{"formula": "Si vacancy near the interface between SiO2 and relaxed Si0.25Ge0.75(001)", "case": "0.2 Å into the amorphous SiO2 from interface 1, at a site bonded to 2 O + 2 Si, Fermi level at the VBM of Si0.25Ge0.75, against Si", "xc": "DFT-HSE06", "remark": "one site in one model; not checked against measurements", "defect formation energy in charge state 0 [eV]": 1.77}
{"formula": "interstitial-type H defect near the interface of an orthorhombic Hf0.5Zr0.5O2(100) layer on non-crystalline Al2O3", "case": "5.4 Å into the amorphous Al2O3 from interface 2, bonded to 1 O at charge +1, bonded to 2 Al at charge -1, Fermi level at the VBM of orthorhombic Hf0.5Zr0.5O2, against H2 molecules", "xc": "DFT-HSE06", "remark": "one site in one model; not checked against measurements", "defect formation energy in charge state +1 [eV]": -2.98, "defect formation energy in charge state 0 [eV]": 2.64}
{"formula": "Zn_Hf point defect close to the interface of amorphous HfO2 on amorphous InGaZn4O7", "case": "d = 1.0 Å from interface 2 (a-HfO2 side), 7-coordinated by O, EF = EV of a-InGaZn4O7, reservoirs hcp Zn and hcp Hf", "xc": "DFT-HSE06", "remark": "one site in one model; not converged with the cell's size; a hybrid's energy for a metal is a doubtful reference; not checked against measurements", "defect formation energy in charge state -2 [eV]": 13.02}
{"formula": "O vacancy close to the GaN(0001)/HfO2 interface", "case": "3.3 Å into amorphous HfO2 from interface 1 (Ga face, (0001), of GaN), site bonded to 4 Hf, EF at the GaN VBM, relative to O2 molecules", "xc": "DFT-HSE06", "remark": "one site in one model; the defect moves or rebonds away from this site; a lower structure may be missing; not checked against measurements", "defect formation energy in charge state +2 [eV]": -2.22}
{"formula": "Al(N(CH3)2)Cp adsorbed on Al-terminated Ni2Al3(10-11)", "xc": "optB88-vdW//rev-vdW-DF2", "remark": "the same calculation in rev-vdW-DF2 missed its lab check", "formation energy w.r.t. Al(s) + CH4(g) + NH3(g) + H2(g) [eV]": 5.08}
{"formula": "atomic H on Me-amd-precovered (2.5 nm⁻²) Rh(111)", "case": "1.57 nm² cell, Me-amd: N,N'-dimethylacetamidinate", "xc": "RPBE//rev-vdW-DF2", "remark": "the same calculation in rev-vdW-DF2 missed its lab check on clean surfaces", "E_f [reference species: H2(g)] [eV]": -0.34}
{"formula": "CHOH adsorbed on Ir(111) precovered with 2.5 Me-amd per nm²", "case": "1.61 nm² cell, Me-amd: N,N'-dimethylacetamidinate", "xc": "r2SCAN+rVV10//rev-vdW-DF2", "remark": "the same calculation in rev-vdW-DF2 missed its lab check on clean surfaces", "reaction energy to form it from the gases CH4, H2O and H2 [eV]": 1.24}
{"formula": "SiH3SiH2SiH2 adsorbed on (111)-oriented, Ni/Si-terminated NiSi after prior adsorption of 2.6 PF3 per nm²", "case": "cell cross-section 1.16 nm^2", "xc": "RPBE//rev-vdW-DF2", "remark": "the same calculation in rev-vdW-DF2 missed its lab check on clean surfaces", "ΔE_form (ref. SiH4(g) and H2(g)) [eV]": 0.39, "E_ads − E_ads(clean surface), positive if weaker [eV]": 0.51}
{"formula": "a Si vacancy near the interface of SiO2 on Si(001) under 1.5% biaxial tension", "case": "2.1 Å into the Si from interface 1, at a site bonded to 4 Si, Fermi level at the VBM of Si, against Si", "xc": "DFT-HSE06", "remark": "one site in one model; the defect moves or rebonds away from this site; includes a wider rearrangement of the stack; its rebonding leaves an atom further out short of a bond; not checked against measurements", "defect formation energy in charge state -1 [eV]": 2.74}
{"formula": "NH2NH adsorbed on Ru(0001) precovered with 2.9 CH2CHCH2 per nm²", "case": "1.02 nm² cell", "xc": "r2SCAN+rVV10//rev-vdW-DF2", "remark": "the same calculation in rev-vdW-DF2 missed its lab check on clean surfaces", "ΔE_form (ref. NH3(g) and H2(g)) [eV]": 0.51, "E_ads − E_ads(clean surface), positive if weaker [eV]": 0.46}
{"formula": "F_i defect in amorphous In-Ga-Zn oxide, cation ratio In:Ga:Zn = 1:1:2", "case": "site where it relaxes to a fluoride ion in charge state -1, d(F–Zn) = 1.95, 2.47 Å, d(F–Ga) = 2.00 Å, EF = E_CBM, μ_F = ½E(F2)", "xc": "HISS", "remark": "a learned potential made the glass; not checked against measurements; one site in one model", "formation energy in charge state -1 [eV]": -3.58}
{"formula": "Ga_Hf point defect close to the interface of amorphous HfO2 on amorphous In3GaZn2O8", "case": "1.9 Å into the amorphous HfO2 from interface 1, at a site bonded to 8 O, Fermi level at the VBM of amorphous In3GaZn2O8, against α-Ga and hcp Hf", "xc": "HISS", "remark": "one site in one model; includes a wider rearrangement of the stack; not converged with the cell's size; a hybrid's energy for a metal is a doubtful reference; not checked against measurements", "defect formation energy in charge state +1 [eV]": 5.25}
{"formula": "AlH2Cp adsorbed on Al-terminated NiAl(100)", "xc": "optB88-vdW//rev-vdW-DF2", "remark": "the same calculation in rev-vdW-DF2 missed its lab check; an adsorbate's ring lies on the surface, and has nearly left its metal", "formation energy (against AlH2Cp(g)) [eV]": -3.45, "E_f [reference phases: Al(s), CH4(g), H2(g)] [eV]": 2.96}
{"formula": "O_i defect in amorphous In-Ga-Zn oxide, cation ratio In:Ga:Zn = 2:1:1", "case": "at a site where it rests at charge 0 as a peroxide ion, with O bonded to Zn at 2.06 Å, In at 2.18 Å, In at 2.40 Å, and O bonded to In at 2.16 Å, In at 2.19 Å, Zn at 2.28 Å, Fermi level at the conduction band minimum, against ½O2", "xc": "DFT-r2SCAN", "remark": "a learned potential made the glass; not checked against measurements, and a related check on crystals missed; one site in one model; a lower form exists", "formation energy in charge state -2 [eV]": -0.55}
{"formula": "SiCH3 adsorbed on Si-terminated MnP-structured RhSi(011) (b < a < c) precovered with 13.9 F nm⁻²", "case": "cell cross-section 1.58 nm^2", "xc": "optB88-vdW//rev-vdW-DF2", "remark": "the same calculation in rev-vdW-DF2 missed its lab check on clean surfaces; the surface itself rearranges; the layer rearranges into a lower form than its reference; an adsorbed state may be short-lived; the search may have missed a lower arrangement of the layer; may include a further rebuilding of the surface; the layer is metastable", "reaction energy to form it from the gases CH4, SiH4 and H2 [eV]": 0.09, "E_ads − E_ads(clean surface), positive if weaker [eV]": 0.52}
{"formula": "oxygen vacancy (V_O) close to the interface between amorphous HfO2 and amorphous In2O3", "case": "0.6 Å from interface 1 in a-In2O3, coordinated by 1 Hf and 2 In, EF at the a-In2O3 VBM, chemical potential referenced to O2 molecules", "xc": "DFT-HSE06", "remark": "one site in one model; not checked against measurements", "defect formation energy in charge state +1 [eV]": 1.02, "defect formation energy in charge state 0 [eV]": 2.92}